Computed values

- AlCl3 adsorbed on bare C54-TiSi2(001), coverage 0.64 per nm², reacted: 3 of its Cl on 1 Ti, its Al on 2 Si and 2 Ti, inserted into a surface bond, and in the surface 2 Si-Si and 2 Si-Ti bonds opened and 1 Si-Ti and 1 Si-Si bonds formed: rev-vdW-DF2 (remark: not checked against measurements; the thin slab distorts; counts from the monomer, though the vapour can be largely dimers; the surface is metastable, as it has a lower form; other products may be lower) reactive adsorption energy from the gas (negative if exothermic) -2.97 eV
- gas-phase dissociative ionization e⁻ + SbHMe → SbH + CH3⁺ + 2 e⁻: PBE0-D3(BJ)//ωB97X-D3(BJ) (remark: not checked against measurements) thermochemical threshold energy at 0 K 12.20 eV
- (-221) twin boundary of monoclinic HfO2: DFT (r2SCAN) (remark: may depend on the cell's size) radius of the largest interstitial hole, to the nearest nucleus 2.36 Å
- dissociation of NI3 into NI2 and I in the gas phase: B2GP-PLYP-D3(BJ)//ωB97X-D3(BJ) (remark: not checked against measurements) bond dissociation energy at 0 K 1.08 eV
- (110) face of RuAl with no adsorbed species, recoil ejection of Al from the surface, kick along the outward normal to the Al atom, which has 6 Al-Ru and 4 Al-Al bonds to the surface and lies 0.01 Å below the highest atom, 1.00 nm² cell at 0 K: r2SCAN molecular dynamics (remark: not checked against measurements; r2SCAN probably overstates the slab's magnetism) threshold recoil energy 7.42 eV, ratio of the threshold recoil energy to the frozen-atom removal energy 1.04
- an isolated pair of neutral K and Ba atoms, lowest electronic state found, head-on collision, by centre-of-mass energy: scalar-relativistic ωB97M-V (remark: not checked against measurements) distance of closest approach (at 1000 eV) 0.606 Å, distance of closest approach (at 3000 eV) 0.4156 Å
- P/MoSi2(10-11) (atomic adlayer, Si-terminated hexagonal-phase substrate), lateral cell area: 1.07 nm²: r2SCAN+rVV10//rev-vdW-DF2 (remark: not checked against measurements) mean formation energy per adsorbate (0.9 per nm², against PH3(g) and H2(g)) -1.35 eV, mean formation energy per adsorbate (3.7 per nm², against PH3(g) and H2(g)) -1.18 eV, mean formation energy per adsorbate (5.6 per nm², against PH3(g) and H2(g)) -1.00 eV
- the aqueous equilibrium [Co(H2O)6]³⁺ + C2H4NO2⁻ ⇌ [Co(C2H4NO2)(H2O)4]²⁺ + 2 H2O, ligand, in any protonation state: glycinate: DLPNO-CCSD(T)/CBS//B3LYP-D4 plus ωB97M-V/SMD solvation with no outer waters (remark: the same calculation in ωB97M-V/SMD missed its lab check; the method's mean absolute error on like measurements is 9.5 log units) log10 of the binding constant at 25 °C 35.8
- reduced-density amorphous InGaZnO4 (ρ = 5.24 g cm⁻³), Ga atom (neighbours O at 1.80, 1.85, 1.88 and 1.97 Å; nearest metal Zn at 2.94 Å; 4.08 Å from the defect) at an O vacancy (charge +1; the missing O was bonded to 2 In, 1 Ga and 1 Zn; nearest metals Ga at 1.8 Å, Zn at 2.3 Å, In at 2.4 Å, In at 3.1 Å and Ga at 3.7 Å): HSE06 on r2SCAN geometries (remark: a learned potential made the glass; this form is never the stable one in HSE06) net s spin on the atom (in its PAW sphere) 0.004 electrons, net p spin on the atom (in its PAW sphere) 0.006 electrons, net d spin on the atom (in its PAW sphere) 0.002 electrons
- zinc-blende BP, germanium incorporated on the boron sublattice, q = +1: r2SCAN + T-matrix (remark: not checked against measurements) resonant phonon-scattering frequency 5.0 THz
- ZrO2, tetragonal, S.G. P42/nmc, cation sites 3.12% Lu and 3.12% Nb, cell and ions relaxed to zero stress, single Zr30LuNbO64 SQS cell: r2SCAN+rVV10 (remark: not checked against measurements) shortest edge of the pseudocubic cell 5.082 Å, middle edge of the pseudocubic cell 5.086 Å, longest edge of the pseudocubic cell 5.203 Å
- initially clean Cu(111) after adsorption of 1.5 O atoms per nm², A = 0.66 nm² per surface cell: r2SCAN+rVV10 (remark: from a provisional projection) mean ICOHP of the intact back bonds to Cu before the modification (surface Cu bonded to 1 O of the added atoms) -0.86 eV, mean ICOHP of the intact back bonds to Cu after the modification (surface Cu bonded to 1 O of the added atoms) -0.72 eV
- a-TiO2(101) (a = anatase), initially bare, with 3.4 O per nm² each replaced by 2 Br, removal of one surface atom as TiBr4(g), A = 1.16 nm² per surface cell: r2SCAN+rVV10 (remark: not checked against measurements; an upper bound) removal energy (at the easiest site found, with any ligands taken from the surface) 2.76 eV
- gaseous Ru(OAc)3⁺, triplet, cation of: tris(acetato)ruthenium: ωB97X-D3(BJ) Hirshfeld charge on the Ru atom 0.85 e, least positive Hirshfeld charge on one acetato ligand 0.04 e, most positive Hirshfeld charge on one acetato ligand 0.06 e, Hirshfeld spin population on the Ru atom 1.62, lowest Hirshfeld spin population on one acetato ligand 0.11, highest Hirshfeld spin population on one acetato ligand 0.14
- the reaction CH2OH* → HCHO* + H* on Ru(0001): harmonic transition-state theory on rev-vdW-DF2 (remark: this method missed its lab check on barriers) log10 of the forward rate constant in s⁻¹ (200 °C) 7.8, log10 of the forward rate constant in s⁻¹ (300 °C) 8.8, log10 of the forward rate constant in s⁻¹ (400 °C) 9.5, log10 of the backward rate constant in s⁻¹ (300 °C, per site at unit coverages) 3.9
- a-In2O3, O atom (neighbours In at 2.07 Å (which has 5 O), In at 2.11 Å (5 O), In at 2.14 Å (6 O)), pristine structure from quench run 3, 1 eV line broadening, absolute energy scale set by the measured peak of ZnO: r2SCAN with half a core hole (remark: not checked against measurements; a learned potential made the glass) peak cross-section of the O K-edge absorption (1st of 3 peaks) 0.89 Mb, peak cross-section of the O K-edge absorption (2nd of 3 peaks) 0.83 Mb, peak cross-section of the O K-edge absorption (3rd of 3 peaks) 0.87 Mb
- amorphous Si3N4 with 4.3 NH2 and 4.3 NH per nm², carrying the product of Ru(chd)(CO)3 → Ru(chd)(CO)2* + CO, H2 adsorbed, slab cell with a surface area of 1.16 nm²: transition-state theory on HSE06-D3(BJ)//r2SCAN+rVV10 (remark: not checked against measurements; one patch of a glass that a learned potential made; the slab has a lower form) Arrhenius activation energy of molecular desorption (250 °C) 0.09 eV, log10 of the rate constant of molecular desorption in s⁻¹ (150 °C) 12.0, log10 of the rate constant of molecular desorption in s⁻¹ (250 °C) 12.2, log10 of the rate constant of molecular desorption in s⁻¹ (350 °C) 12.4, log10 of the rate constant of molecular desorption in s⁻¹ (450 °C) 12.5
- β-Ga2O3, tin diffusing interstitially, path: the lowest for long-range travel along one line, charge +2: hybrid DFT (HSE06) (remark: a rival form or path lies close; not checked against measurements) migration volume (positive if pressure raises the barrier) 2.0 Å³, slope of the migration barrier with tensile biaxial strain in the (001) plane 113 meV/%, slope of the migration barrier with tensile strain under uniaxial stress along [100] -44 meV/%
- the aqueous reaction HCl + In(OH)2(SbH2)(H2O) → InCl(OH)2(H2O) + SbH3, undissociated molecules at 1 mol/L in pure water, no explicit solvent: LC-ωPBE-D3(BJ)/SMD//B3LYP-D4 (remark: checked against only a few measurements) Gibbs energy of reaction at 25 °C -38.3 kJ/mol
- alpha-Al2O3 (R-3c), interstitial O next to interstitial O, charge +1, spin 1/2, about C1 symmetry: DD-PBE0 on HSE06 geometries net spin on all the Al atoms -0.01 electrons, net spin on all the O atoms 1.00 electrons
- the reaction CO* → C* + O* on Ni-terminated δ-Ni2Si(100) (axes b < a < c): RPBE//rev-vdW-DF2 (remark: not checked against measurements) reaction energy (each species adsorbed separately) 1.65 eV
- monoclinic ZrO2 (P21/c), zirconium vacancy paired with the oxygen vacancy, charge -3, spin 1/2, on the O site with 3 Zr at a mean 2.09 Å, about C1 symmetry, nucleus: O with 4 Zr at 2.16 to 2.28 Å, 2.25 Å from the atom with the most spin: DD-PBE0 on HSE06 geometries isotropic ¹⁷O hyperfine coupling a -8.23 MHz, axial ¹⁷O hyperfine coupling b (A∥ = a + 2b) -1.69 MHz, net spin on the atom (in its Voronoi cell) 0.013 electrons
- single N-for-O substitution in an amorphous oxide with cation composition In:Ga:Zn = 2:1:1, first shell of the O site before the defect is introduced: Ga at 1.87 Å, In at 2.10 and 2.25 Å: hybrid DFT (HSE06) (remark: a learned potential made the glass; not checked against measurements, and a related check on crystals missed; the RPA puts such levels lower in energy; one site in one model) transition level below conduction band (+1/-1) 0.58 eV
- rutile TiO2 with 2 Pb for Ti and 2 O vacancies in 8 formula units, lowest arrangement found, stress-free, space group Cm, the ideal rutile cell's axes a ≤ b, single domain at 0 K and fixed strain: DFT (PBEsol) (remark: the same calculation in r2SCAN+rVV10 missed its lab check; the rutile cell is probably only metastable; the rutile cell is partly reconstructed; the cell is polar, so this may be a frozen ferroelectric's response; undoped rutile TiO2 comes out much too soft) lowest principal static permittivity 40.0, middle principal static permittivity 57.3, highest principal static permittivity 70.8
- insertion TiCl4(g) + SiF2(g) → Ti(SiClF2)Cl3(g): ωB97X-D3(BJ) Hirshfeld charge on the Ti in the product 0.36 e, Hirshfeld charge on the Si in the product 0.36 e
- NiAl (Pm-3m), in uniaxial strain normal to (100), lateral lattice held: DFT (r2SCAN) (remark: run without spin, though a magnetic state lies lower at the highest stress) lowest phonon frequency (over a small supercell's wavevectors without the translations, negative if imaginary, at 18% tensile strain) 0.89 THz
- single Ge_Si defect 0.4 Å beneath the Si-terminated TaSi2(10-12) surface: rev-vdW-DF2 (remark: this method missed its lab check on pure metals) substitution energy (Ge taken from solid Ge, Si returned to solid Si) -0.19 eV, segregation energy (from the like site 4.2 Å deep, negative if this site is favored) -0.65 eV
- zinc-blende AlSb, phosphorus incorporated on the aluminum sublattice, neutral point defects, number density 1·10²⁰ cm⁻³: r2SCAN + T-matrix and Boltzmann transport (remark: this method missed its lab check) lattice thermal conductivity at 300 K (with only the defect's mass change) 62.4 W/(m K), lattice thermal conductivity at 300 K (with only the defect's force-constant change) 19.6 W/(m K)
- WZ Al0.67Sc0.33N(0001) between N-terminated WN(0001) plates with no voltage across them, 8 cation planes thick, ordered alloy with zigzag chains of the rarer cation, NiAs-type WN strained to fit the film, abrupt single-domain model, planes counted from the interface that the polarization points away from: r2SCAN+rVV10 (remark: not checked against measurements; an electrode reconstructed) out-of-plane polar cation-anion offset in cation plane 7 0.51 Å, out-of-plane polar cation-anion offset in cation plane 8 0.58 Å
- one Ta atom on free-standing monolayer GaS with one S vacancy in the upper face, where it lands from above: r2SCAN+rVV10 Bader charge of Ta 0.95 e, Hirshfeld moment of Ta 0.88 μB, net spin moment 1 μB, shortest Ta-Ga distance 2.52 Å, shortest Ta-S distance 2.54 Å
- gas-phase reaction S(OH)2 → S(OH) + OH: a collision-limit estimate on ωB97M-V//PBE0-D3(BJ) (remark: not checked against measurements) log10 of an upper bound on the high-pressure rate constant in s⁻¹ (200 °C) -16.4, log10 of an upper bound on the high-pressure rate constant in s⁻¹ (300 °C) -10.4, log10 of an upper bound on the high-pressure rate constant in s⁻¹ (400 °C) -6.2
- the gas-phase dissociative electron attachment e⁻ + RhCp(NH3) → RhCp⁻ + NH3: B2GP-PLYP-D3(BJ)//ωB97X-D3(BJ) (remark: not checked against measurements) thermochemical threshold energy at 0 K 0.48 eV